compound & case & method & remark & result \\
\hline
an extra Si atom in amorphous WN & relaxed from the largest voids, mean over sites & r²SCAN & this method missed its lab check; a learned potential made the glass; single hops understate the barrier to diffusion & min E$_{m}$ (single hop) 1.78 eV; solution energy at the easiest hop's saddle against bulk Si 1.70 eV \\
Rh_i in amorphous TaN & relaxed from the largest voids, mean over sites & RPBE on r²SCAN geometries & the same calculation in r2SCAN missed its lab check; a learned potential made the glass; single hops understate the barrier to diffusion & min E$_{m}$ (single hop) 1.90 eV; solution energy at the easiest hop's saddle against bulk Rh 2.40 eV \\
Na_i in amorphous Ta$_{36}$Si$_{14}$N$_{50}$ & relaxed from the largest voids, mean over sites & r²SCAN & this method missed its lab check; a learned potential made the glass; the glass settled further at some sites; other atoms move most in some hops; single hops understate the barrier to diffusion & min E$_{m}$ (single hop) 2.40 eV; solution energy at the easiest hop's saddle against bulk Na 2.21 eV \\
Y_i in amorphous W$_{2}$N & relaxed from the largest voids, mean over sites & r²SCAN & this method missed its lab check; a learned potential made the glass; a lower path may be missing; the glass settled further at some sites; single hops understate the barrier to diffusion & min E$_{m}$ (single hop) 2.58 eV; solution energy at the easiest hop's saddle against bulk Y 0.90 eV \\
Ti_i in amorphous Cu$_{50}$Ta$_{50}$ & relaxed from the largest voids, mean over sites & PBEsol on r²SCAN geometries & the same calculation in r2SCAN missed its lab check; a learned potential made the glass; some hops end in hardly any well; single hops understate the barrier to diffusion & min E$_{m}$ (single hop) 1.33 eV \\
Rh_i in amorphous WSi$_{2}$ & relaxed from the largest voids, mean over sites & PBEsol on r²SCAN geometries & the same calculation in r2SCAN missed its lab check; a learned potential made the glass; a lower path may be missing; other atoms move most in some hops; single hops understate the barrier to diffusion & min E$_{m}$ (single hop) 1.34 eV; solution energy at the easiest hop's saddle against bulk Rh -0.67 eV \\
an extra Sb atom in amorphous Ta36Si14N50 & relaxed from the largest voids, mean over sites & r²SCAN & this method missed its lab check; a learned potential made the glass; the glass settled further at some sites; other atoms move most in some hops; single hops understate the barrier to diffusion & min E$_{m}$ (single hop) 1.89 eV; solution energy at the easiest hop's saddle against bulk Sb 4.17 eV \\
an extra Cu atom in amorphous Ta50N32O18 & relaxed from the largest voids, mean over sites & RPBE on r²SCAN geometries & the same calculation in r2SCAN missed its lab check; a learned potential made the glass; the glass settled further at some sites; single hops understate the barrier to diffusion & min E$_{m}$ (single hop) 0.75 eV; solution energy at the easiest hop's saddle against bulk Cu 2.04 eV \\
Ir_i in amorphous Pd$_{80}$Si$_{20}$ & relaxed from the largest voids, mean over sites & PBEsol on r²SCAN geometries & the same calculation in r2SCAN missed its lab check; a learned potential made the glass; some hops end in hardly any well; single hops understate the barrier to diffusion & min E$_{m}$ (single hop) 1.17 eV \\
Ru_i in amorphous Ni$_{50}$Ta$_{50}$ & relaxed from the largest voids, mean over sites & RPBE on r²SCAN geometries & the same calculation in r2SCAN missed its lab check; a learned potential made the glass; single hops understate the barrier to diffusion & min E$_{m}$ (single hop) 1.20 eV \\
an extra Na atom in amorphous TaC & relaxed from the largest voids, mean over sites & PBEsol on r²SCAN geometries & the same calculation in r2SCAN missed its lab check; a learned potential made the glass; the glass settled further at some sites; single hops understate the barrier to diffusion & min E$_{m}$ (single hop) 2.21 eV; solution energy at the easiest hop's saddle against bulk Na 2.73 eV \\
an extra La atom in amorphous Ta36Si14N50 & relaxed from the largest voids, mean over sites & r²SCAN & this method missed its lab check; a learned potential made the glass; other atoms move most in some hops; the glass settled further at some sites; single hops understate the barrier to diffusion & min E$_{m}$ (single hop) 3.43 eV; solution energy at the easiest hop's saddle against bulk La 1.94 eV \\
an extra Pt atom in amorphous TiN & relaxed from the largest voids, mean over sites & PBEsol on r²SCAN geometries & the same calculation in r2SCAN missed its lab check; a learned potential made the glass; other atoms move most in some hops; the glass settled further at some sites; single hops understate the barrier to diffusion & min E$_{m}$ (single hop) 1.81 eV; solution energy at the easiest hop's saddle against bulk Pt 2.27 eV \\
Ir_i in amorphous TiSi & relaxed from the largest voids, mean over sites & r²SCAN & this method missed its lab check; a learned potential made the glass; single hops understate the barrier to diffusion & min E$_{m}$ (single hop) 1.75 eV; solution energy at the easiest hop's saddle against bulk Ir 0.27 eV \\
an extra Ru atom in amorphous Ta40W35Si25 & relaxed from the largest voids, mean over sites & PBEsol on r²SCAN geometries & the same calculation in r2SCAN missed its lab check; a learned potential made the glass; other atoms move most in some hops; the glass settled further at some sites; single hops understate the barrier to diffusion & min E$_{m}$ (single hop) 1.35 eV; solution energy at the easiest hop's saddle against bulk Ru 1.32 eV \\
an extra Y atom in amorphous WN & relaxed from the largest voids, mean over sites & PBEsol on r²SCAN geometries & the same calculation in r2SCAN missed its lab check; a learned potential made the glass; other atoms move most in some hops; some hops don't start from their lowest state; the glass settled further at some sites; single hops understate the barrier to diffusion & min E$_{m}$ (single hop) 1.96 eV; solution energy at the easiest hop's saddle against bulk Y -1.16 eV \\